DFT results

[PBEsol] TaRuIrCu (Pmmm): density of states within about 0.2 eV of the Fermi energy = 0.892 states/eV per atom, ⟨vF⟩ = 2.835 10⁵ m/s
[WC] MnGa2 (P4/mmm): density of states within about 0.2 eV of the Fermi energy = 0.449 states/eV per atom, ⟨vF⟩ = 4.206 10⁵ m/s, degree of spin polarisation around EF = -2.70 %, largest local magnetic moment (spin contribution) = 1.637 μB
[HSE06] NiSi2 (I4/mcm), cell parameters taken from NiAl2: density of states within about 0.2 eV of the Fermi energy = 0.285 states/eV per atom
[PBEsol] HfNb2Mo3 (Cmmm): density of states within about 0.2 eV of the Fermi energy = 0.897 states/eV per atom, G_VRH = 68.25 GPa, VRH Young's modulus = 184.5 GPa, direction-averaged ωp = 7.424 eV, orientation-averaged ρλ product = 6.176 10⁻¹⁶ Ω m², Poisson's ratio (Voigt–Reuss–Hill average) = 0.352
[HSE06] Ag2CuSbTe4 (I-42m): density of states within about 0.2 eV of the Fermi energy = 0.058 states/eV per atom, G_VRH = 15.38 GPa, VRH Young's modulus = 41.06 GPa, C11 = 53.08 GPa, C12 = 34.30 GPa, C13 = 35.51 GPa
[BLYP] In3AsSb2 (P3m1): density of states within about 0.2 eV of the Fermi energy = 0.073 states/eV per atom
[PBEsol] Zr2NiSi2 (P4/mbm): density of states within about 0.2 eV of the Fermi energy = 0.472 states/eV per atom, G_VRH = 90.14 GPa, VRH Young's modulus = 228.1 GPa, C11 = 234.4 GPa, C12 = 109.8 GPa, C13 = 131.0 GPa
[vdW-DF-cx+U] EuMn2Bi2 (P-3m1) (remark: not the ground state): density of states within about 0.2 eV of the Fermi energy = 1.206 states/eV per atom, degree of spin polarisation around EF = -48.66 %, largest local magnetic moment (spin contribution) = 6.787 μB